First-principles data

compound; symmetry; theory; result
Fe3P6O20; C2221; r2SCAN+U; "electron effective mass along c 9.8 m_e; conduction-band effective mass along a 35 m_e"
NaUO3 (sodium uranate(V)); R3c; r2SCAN+U; "in-plane electron effective mass m*_ab 3.9 m_e; electron effective mass along c 3.1 m_e"
Rb2PuCl5; Pnma; r2SCAN+rVV10; effective mass of electrons along the crystallographic b axis 2.8 m_e
CsMnPO3F3; C2221; r2SCAN+U; "effective mass of electrons along the crystallographic b axis 4.5 m_e; conduction-band effective mass along a 6.2 m_e"
K3LiIrO4; C2/c; r2SCAN; effective mass of electrons along the crystallographic b axis 38 m_e
BiFeO(AsO4); P-1; r2SCAN+U; "electron effective mass in a direction tilted 5 degrees from the a axis 0.80 m_e; effective electron mass at 11° to the b* axis 1.1 m_e; conduction-band effective mass at 13° from the normal to the (001) plane 3.2 m_e"
Pb2NiPdO6; R3; r2SCAN+U; "in-plane electron effective mass m*_ab 2.0 m_e; electron effective mass along c 3.8 m_e"
C10H14N2O4Se; P21; r2SCAN+rVV10; "effective mass of electrons along the crystallographic b axis 1.6 m_e; conduction-band effective mass along a 12 m_e"